Calculated properties

Q: What does DFT (r2SCAN) give for Sn on Ru's site in RuAl [Pm-3m]?
A: The partial charge on tin from Bader analysis is -0.49 e, the Sn magnetic moment is 0.0 Bohr magnetons, the relaxation volume is 8.4 Å³, the shortest Sn-Al interatomic distance is 2.78 Å and the shortest Sn-Ru interatomic distance is 2.89 Å.

Task: estimate the harmonic transition-state theory on r²SCAN+rVV10//rev-vdW-DF2 result for SiHCl2(a) → SiCl2(a) + H(a) on the Si-terminated (111) face of NiSi2 (remark: the same calculation in rev-vdW-DF2 missed its lab check on barriers).
Answer: log10(k1/s⁻¹), forward step, T = 200 °C 2.9, log10(k1/s⁻¹), forward step, T = 300 °C 4.6, log10(k1/s⁻¹), forward step, T = 400 °C 5.8 and log₁₀(k_−1/s⁻¹), reverse step, per site with θ = 1 for each reacting adsorbate, T = 300 °C 6.3

Task: estimate the r²SCAN+rVV10 result for antipolar Pbca Hf0.5Zr0.5O2 co-doped with 3.12% Ta on the cation sublattice and 1.56% N on the anion sublattice (stress-free, one quasi-random Zr16Hf15TaO63N cell) (remark: not checked against measurements).
Answer: min(apc, bpc, cpc) 5.009 Å, second-longest pseudocubic lattice parameter 5.065 Å and largest of the three pseudocubic cell lengths 5.236 Å

Q: What does r²SCAN+rVV10 give for a (0001)-cut slab of B4 (wurtzite, P63mc) GaN with 6 cationic layers and vacuum on both sides (2×2 cell, with 3 × (NH2⁻ added on the positive face and H⁺ added on the negative face) per 35 Å² cell) (remark: not checked against measurements; sensitive to the arrangement of H; the k-mesh can miss a band edge)?
A: The χ (bulk CBM, P⁺ surface) is 3.41 eV and the E_vac − E_CBM(bulk) at the negative polar face is 1.99 eV.